1. CdIn₂ (Fm-3m): PBE bulk modulus 32 GPa
2. Bi₃SbSeTe₅ (Cm): PET-OMat-S+D3(BJ) (machine-learned potential) bulk modulus 36 GPa
3. wurtzite BeTe (P63mc): PBE (remark: doubtful: the cell isn't fully relaxed) bulk modulus 120 GPa; vs expt.: BeTe (F-43m): bulk modulus = 66.8 GPa
4. LaAuSb₂ (P4/nmm): PBEsol bulk modulus 75 GPa